Simulation summary

When B6Fe12Sc (R-3m, #166) is calculated with DFT-PBE, the largest spin moment on one atom is 2.130 μB.
When BrCrLiP (P3m1, #156) (+4.5% biaxial strain in the (0001) plane, other dimensions held) is calculated with DFT-PBE, the largest spin moment on one atom is 2.830 μB.
When FeKSe2 (C2/c, #15) (+2% biaxial strain in the (001) plane) is calculated with DFT-r2SCAN, the largest spin moment on one atom is 3.344 μB, the energy relative to the unstrained cell is 2.363 meV/atom and the mean in-plane stress, positive in tension is 0.628 GPa. When unstrained FeKSe2 (C2/c) is measured, the ordered moment is 3 μB (for Fe, moment perpendicular to chain).
We ran PBE+U on BeCoCrO4 (Pnma, #62) and found that its largest spin moment on one atom is 2.960 μB.